{"compound": "MgHf(BO3)2(01-12)", "space_group": "R-3, #148", "method": "r2SCAN+rVV10", "surface energy per unit area [J/m²]": 1.1}
{"compound": "Sc4AsSe4", "space_group": "I4/m, #87", "method": "r2SCAN", "net magnetic moment μ [μB/atom]": 0.0}
{"compound": "Co3Ni2Al5(11-20)", "space_group": "R-3m, #166", "method": "PET-MAD, on structures that it relaxed and DFT didn't", "remark": "on (11−20), nearest to Co", "activation energy for dissociative chemisorption of N2(g) (ML potential energies and geometries) [eV]": 1.74, "dissociation barrier of adsorbed N2 (MLIP, on MLIP-relaxed structures) [eV]": 2.08, "energy of the N2 dissociation transition state, optimised and evaluated with a machine-learned interatomic potential [eV]": 1.74, "dissociative adsorption energy of N2 with fragments on neighboring sites, relaxed and evaluated with a machine-learned potential [eV]": 0.33}
{"compound": "Mg3Ge2Se2", "space_group": "R-3m", "method": "HSE06", "calculated energy band gap [eV]": 0.2}
{"compound": "KNd2Co2Si2", "space_group": "P4/nmm, #129", "method": "r2SCAN+rVV10", "density [g/cc]": 4.69, "ΔE vs. competing phases [meV atom⁻¹]": 45, "DOS(EF) [per eV per atom]": 0.33}
{"compound": "KLa12BiSn2O24", "space_group": "R3", "method": "r2SCAN", "net magnetic moment μ [μB/atom]": 0.0}
{"compound": "AgCu2TaTe2S2", "space_group": "P222, #16", "method": "r2SCAN", "shear modulus μ [GPa]": 19, "E-modulus [GPa]": 48}
{"compound": "InP2O2N3(021)", "space_group": "Cm, #8", "method": "r2SCAN", "remark": "may be polar", "surface energy per unit area [J/m²]": 1.4}
{"compound": "rock-salt YN", "space_group": "Fm-3m", "method": "r2SCAN", "net magnetic moment μ [μB/atom]": 0.0}
{"compound": "Ni3Al2Ge", "space_group": "P4/mmm, #123", "method": "r2SCAN", "density [g/cc]": 7.01, "ΔE vs. competing phases [meV atom⁻¹]": 92, "crystal binding energy relative to isolated atoms [eV/atom]": 4.62, "DOS(EF) [per eV per atom]": 0.36}
{"compound": "Ba4Pd2HfO8", "space_group": "I-4m2, #119", "method": "HSE06", "mean atomic volume [Å³/atom]": 16}
{"compound": "Lu2MgAl4HfO12", "space_group": "Pm", "method": "HSE06", "calculated direct band gap [eV]": 7.14, "density [g/cc]": 7.37, "ΔE vs. competing phases [meV atom⁻¹]": 62}
{"compound": "Sc2Hf5S13", "space_group": "R3, #146", "method": "r2SCAN+rVV10", "formation energy [eV/atom]": -1.9}
{"compound": "Li2Ag4Be3Ge3S12", "space_group": "Pc, #7", "method": "HSE06", "calculated direct band gap [eV]": 3.05, "calculated band gap with SOC [eV]": 3.05, "ΔE vs. competing phases [meV atom⁻¹]": 5}
{"compound": "Ba3VO5", "space_group": "I4/mcm, #140", "method": "r2SCAN+U", "density [g/cc]": 5.74, "ΔE vs. competing phases [meV atom⁻¹]": -7}
{"compound": "tin dioxide", "space_group": "P-3m1, #164", "method": "r2SCAN+rVV10", "shear modulus μ [GPa]": 41, "E-modulus [GPa]": 104, "experiment": "SnO2 (P42/mnm): shear modulus 98 GPa (polycrystal, 293 K), Young's modulus 263 GPa (298 K)"}